Calculated properties

Formula	Symmetry	Theory	Remark	Formation energy per atom [eV/atom]
MoWSi4	Cmmm	DFT-PBE	doubtful: it includes the strain energy of another functional's geometry	-0.41